First-principles data

Calculations on Sr$_{2}$GaNbO$_{6}$ (space group Fm$\bar{3}$m) with N12 yield an electron band mass of 1.28 m_e.
Calculations on KRbCu$_{2}$C$_{4}$ (space group P4/mmm) (2:2 superlattice) with LDA (remark: doubtful) yield an electron band mass of 0.54 m_e.
With r2SCAN, we obtain for SrMg2P2 (space group I4/mmm) an electron band mass of 0.30 m_e.
With PBEsol, we obtain for Sc$_{2}$VPO$_{8}$ (space group I$\bar{4}$m2) (1:1 superlattice) an electron band mass of 1.55 m_e.
With r2SCAN, we obtain for Al$_{2}$Si$_{2}$SbP (space group Pc) (2:2 superlattice) an electron band mass of 0.37 m_e.
Calculations on NaLiSc2S4 (space group P3m1) (2 + 2 superlattice) with r2SCAN yield an electron band mass of 0.84 m_e.
Calculations on Cs$_{3}$RbSn$_{4}$Bi$_{2}$Sb$_{2}$ (space group Cm) (1:1 superlattice) with r2SCAN (remark: doubtful: the gap is so narrow that the bands may be inverted) yield an electron band mass of 0.32 m_e.
Calculations on In3GaTeSeS2 (space group Pm) (1 + 1 superlattice) with PBEsol+D3(BJ) (remark: doubtful) yield an electron band mass of 0.34 m_e.
With HSE06, we obtain for wurtzite magnesium sulphide (space group P6$_{3}$mc) an electron band mass of 0.27 m_e.
With PBEsol, we obtain for Lu$_{2}$TaNbO$_{8}$ (space group P$\bar{1}$) (2:2 superlattice) (remark: doubtful) an electron band mass of 1.91 m_e.
Calculations on cristobalite-type germania (space group P4$_{1}$2$_{1}$2) with r2SCAN yield an electron band mass of 0.44 m_e.
Calculations on TlRbLi$_{2}$Te$_{2}$ (space group P4mm) with r2SCAN yield an electron band mass of 0.40 m_e.